Simulation summary

[r2SCAN] Ba10V6O25 (space group #174): theoretical density = 4.61 g cm⁻³, decomposition energy (negative if stable) = 22 meV atom⁻¹, cohesive energy per atom = 6.02 eV/atom
[r2SCAN] orthorhombic zirconium(IV) nitride, helium interstitial: single-atom helium binding energy in the host = -1.62 eV, effective volume of one added helium atom = 3.0 Å3, change in total magnetic moment of the cell on adding one He atom = 0.00 Bohr magnetons
[r2SCAN] FeNi15Zn4 (space group #2): average volume per atom = 11.1 Å^3/atom
[r2SCAN] PdTi4Te8 (space group #156): heat of formation = -0.74 eV/atom
[RPBE] Mg3Ag (space group #194), (0001)-oriented surface: ΔE_Cl (RPBE) = -1.69 eV, OH adsorption energy using the revised PBE functional of Hammer, Hansen and Nørskov = -1.51 eV, RPBE adsorption energy of Cl relative to that of OH = -0.18 eV
[r2SCAN] Ta10C9 (space group #12), (11-3)-oriented surface: E_vac − EF = 3.94 eV
[HSE06] TlCrGeSeS3 (space group #2): theoretical Eg = 1.67 eV
[HSE06+D3] HgCdO2 (space group #12): magnetic moment per atom = 0.00 Bohr magnetons per atom
[HSE06] LiHg2InTe4 (space group #121): theoretical smallest direct band-gap energy Eg,dir = 1.20 eV, theoretical band gap in the presence of spin-orbit coupling = 0.90 eV
[r2SCAN] CaYZrSb3 (space group #44): heat of formation = -1.09 eV/atom
[r2SCAN] B9C2N9 (space group Pm): magnetic moment per atom = 0.00 Bohr magnetons per atom
[r2SCAN+rVV10] Na2Ir(OH)6 (space group #2): interlayer sliding barrier = 16.46 meV/Å², sliding barrier ΔE_slide (larger value if there are two inequivalent gaps) = 16.46 meV/Å²